Calculated properties

* beryllium carbide Be2C (Fm-3m), Li-for-Be substitution: a hydrogen-like model (on r²SCAN+rVV10's band mass) (remark: a hydrogen-like estimate) defect's acceptor level, above the valence-band top 0.05 eV, defect's deepest level, from the nearer band edge 0.05 eV